Crystal	System	Theory	Remark	Result
amorphous Si2N2O	reaction Si-N + HF → Si-F + H-N of one molecule with one Si-N bond, at one 1.75 Å bond picked as typical, with the attacked Si bonded to 2 O and 2 N, and the leaving N to 3 Si at angles of 131° and 132° to the bond	transition-state theory on r2SCAN+rVV10	not checked against measurements; a learned potential made the glass; rough, as the saddle's unstable mode wasn't resolved; no tunnelling or back reaction	log10 of the prefactor in s⁻¹ (including the zero-point term, 900 °C) 11.9
organosilicate glass (SiCOH) with one methyl group to each Si (modelled as Si22C22O33H66)	reaction Si-O + HCl → Si-Cl + H-O of one molecule with one Si-O bond, at one 1.63 Å bond picked as typical, with the attacked Si bonded to 3 O and 1 C, and the leaving O to 2 Si at an angle of 145° to the bond	transition-state theory on r2SCAN+rVV10	not checked against measurements; the glass is a bond-switching model; rough, as the saddle's unstable mode wasn't resolved; no tunnelling or back reaction	log10 of the prefactor in s⁻¹ (including the zero-point term, 900 °C) 11.5
amorphous SiOCN with 11% H (modelled as Si40O40N18C10H14)	reaction Si-C + HF → Si-F + H-C of one molecule with one Si-C bond, at one 1.88 Å bond picked as typical, with the attacked Si bonded to 2 O, 1 N and 1 C, and the leaving C to 2 H and 2 Si at angles of 106°, 106° and 129° to the bond	transition-state theory on r2SCAN+rVV10	not checked against measurements; the glass is a bond-switching model; no tunnelling or back reaction	log10 of the prefactor in s⁻¹ (including the zero-point term, 900 °C) 12.8
hydrogenated amorphous silicon carbonitride (SiCN:H) with 39% H (modelled as Si36N22C28H54)	reaction Si-N + HCl → Si-Cl + H-N of one molecule with one Si-N bond, at one 1.79 Å bond picked for a low product and as typical, with the attacked Si bonded to 4 N, and the leaving N to 3 Si at angles of 112° and 127° to the bond	transition-state theory on r2SCAN+rVV10	not checked against measurements; the glass is a bond-switching model; the highest of 3 saddles; a higher saddle may lie on the way; no tunnelling or back reaction	log10 of the prefactor in s⁻¹ (including the zero-point term, 25 °C) 11.8; log10 of the rate constant in s⁻¹ (once the molecule is beside the bond, 400 °C) 5.3; log10 of the rate per bond in s⁻¹ (in equilibrium with the gas at 1 bar, 400 °C) 2.2; log10 of the prefactor in s⁻¹ (including the zero-point term, 400 °C) 11.3; log10 of the rate constant in s⁻¹ (once the molecule is beside the bond, 900 °C) 7.7; log10 of the rate per bond in s⁻¹ (in equilibrium with the gas at 1 bar, 900 °C) 3.8
OSG (SiCOH) with two methyl groups per three Si atoms (modeled as Si27C18O45H54)	reaction Si-CH3 + HCl → Si-Cl + CH4 of one molecule with one Si-CH3 bond, single typical site: bond length 1.85 Å, Si under attack with 3 O and 1 C neighbors, departing C with 3 H and 1 Si neighbors and angles to the bond of 108°, 112° and 113°	transition-state theory on r2SCAN+rVV10	not checked against measurements; the glass is a bond-switching model; no tunnelling or back reaction	log10 of the prefactor in s⁻¹ (including the zero-point term, 900 °C) 12.3
methyl-terminated OSG (SiCOH) with Me/Si ≈ 0.33 (Si30C10O55H30 cell)	reaction Si-O + NH3 → Si-NH2 + H-O of one molecule with one Si-O bond, one representative site, d(Si–O) = 1.6 Å, ∠Si–O–Si = 153°, attacked Si bound to 4 O, leaving O to 2 Si	transition-state theory on r2SCAN+rVV10	not checked against measurements; the glass is a bond-switching model; rough, as the saddle's unstable mode wasn't resolved; no tunnelling or back reaction	log10 of the prefactor in s⁻¹ (including the zero-point term, 25 °C) 13.5; log10 of the rate constant in s⁻¹ (once the molecule is beside the bond, 400 °C) 9.0; log10 of the rate per bond in s⁻¹ (in equilibrium with the gas at 1 bar, 400 °C) -9.2; log10 of the prefactor in s⁻¹ (including the zero-point term, 400 °C) 13.2; log10 of the rate constant in s⁻¹ (once the molecule is beside the bond, 900 °C) 10.7; log10 of the rate per bond in s⁻¹ (in equilibrium with the gas at 1 bar, 900 °C) -3.2
borophosphosilicate glass with three B and two P to 14 Si (modelled as Si28B6P4O75)	reaction P-O + H2O → P-OH + H-O of one molecule with one P-O bond, at one 1.58 Å bond picked for a low transition state, with the attacked P bonded to 4 O, and the leaving O to 1 P and 1 Si at an angle of 131° to the bond	transition-state theory on r2SCAN+rVV10	not checked against measurements; the glass is a bond-switching model; other bonds change too; the highest of 3 saddles; the H passes by way of another atom; includes the molecule's move from another atom, where it may react more easily; rough, as the saddle's unstable mode wasn't resolved; a higher saddle may lie on the way; no tunnelling or back reaction	log10 of the prefactor in s⁻¹ (including the zero-point term, 25 °C) 13.5; log10 of the rate constant in s⁻¹ (once the molecule is beside the bond, 400 °C) 3.9; log10 of the prefactor in s⁻¹ (including the zero-point term, 400 °C) 13.4; log10 of the rate constant in s⁻¹ (once the molecule is beside the bond, 900 °C) 8.0; log10 of the prefactor in s⁻¹ (including the zero-point term, 900 °C) 13.4
amorphous hydrogenated silicon nitride (SiN:H) with 20 atomic percent hydrogen (simulation cell Si44N62H26)	reaction Si-H + HF → Si-F + H2 of one molecule with one Si-H bond, for one representative 1.47 Å bond, attacked Si with Si–H 1.47 Å and Si–N 1.74, 1.75 and 1.77 Å, leaving H bonded to 1 Si	transition-state theory on r2SCAN+rVV10	not checked against measurements; the glass is a bond-switching model; no tunnelling or back reaction	log10 of the prefactor in s⁻¹ (including the zero-point term, 25 °C) 13.7; log10 of the rate constant in s⁻¹ (once the molecule is beside the bond, 400 °C) -1.6; log10 of the rate per bond in s⁻¹ (in equilibrium with the gas at 1 bar, 400 °C) -3.0; log10 of the prefactor in s⁻¹ (including the zero-point term, 400 °C) 13.1; log10 of the rate constant in s⁻¹ (once the molecule is beside the bond, 900 °C) 4.5; log10 of the rate per bond in s⁻¹ (in equilibrium with the gas at 1 bar, 900 °C) 0.8